Np2YO6 (space group P-3m1, trigonal) was studied in r²SCAN, where its neptunium site moment equals 2.19 Bohr magnetons.
Rh3Ce7 (space group P63mc, hexagonal) was studied in r²SCAN, where its rhodium site moment equals -0.07 Bohr magnetons.
Within r²SCAN, Pt7Cr (space group Fm-3m, cubic) is found to have a chromium site moment of 3.33 Bohr magnetons.
Within r²SCAN, Fr2CmO3 (space group Cmc21, orthorhombic) is found to have a site-projected magnetic moment of curium of 5.52 Bohr magnetons.
Within r2SCAN+U+rVV10, GeV2I6 (space group C2/m) is found to have a vanadium site moment of 2.71 Bohr magnetons.
Within r²SCAN, Sc2Zr3C4 (space group C2/m) is found to have a scandium site moment of 0.04 Bohr magnetons.
Within r²SCAN, Na2EuIO6 (space group P21/c) is found to have a europium site moment of 5.93 Bohr magnetons.
Within r2SCAN+U, CoZnMgF6 (space group P-31c, trigonal) is found to have a cobalt site moment of 2.65 Bohr magnetons.
Within r²SCAN, IrCoTi2 (space group Fm-3m, cubic) is found to have a titanium site moment of 0.05 Bohr magnetons, a cobalt site moment of 1.63 Bohr magnetons and an iridium site moment of 0.13 Bohr magnetons.
C18H18N4NiO6 (space group P-1, triclinic) was studied in r2SCAN+rVV10, where its nickel site moment equals 1.67 Bohr magnetons.
Within r2SCAN+rVV10, U2ZrSe6 (space group C2/m) is found to have a uranium site moment of 1.97 Bohr magnetons and a zirconium site moment of 0.04 Bohr magnetons.
Within r2SCAN+U, Ni4Cu3AgO12 (space group Im-3, cubic) is found to have a silver site moment of -0.29 Bohr magnetons, a nickel site moment of 1.12 Bohr magnetons and an oxygen site moment of -0.19 Bohr magnetons.
C28H16Cu2F8N2O10 (space group P-1, triclinic) was studied in r2SCAN+rVV10, where its nitrogen site moment equals 0.06 Bohr magnetons and its copper site moment equals 0.68 Bohr magnetons.
CrNpOS2 (space group C2/m) was studied in r²SCAN, where its neptunium site moment equals 3.27 Bohr magnetons and its oxygen site moment equals -0.05 Bohr magnetons.
PuNiSr2O6 (space group P21/c, monoclinic) was studied in r2SCAN+U, where its nickel site moment equals 1.61 Bohr magnetons and its plutonium site moment equals 2.32 Bohr magnetons.
Within r²SCAN, CuCo5Zr6 (space group Immm, orthorhombic) is found to have a copper site moment of -0.08 Bohr magnetons.